Calculated properties

We ran ωB97X-D3(BJ) on gaseous BH2(PH3)⁺ (singlet, cation of: dihydrido(phosphine)boron) and found that its distance from the boron centre to a ligand hydrogen atom is 1.183 Å, its distance between the boron and phosphorus atoms is 1.963 Å, its angle H-B-H is 127 degrees and its θ(H–B–P) is 116 degrees.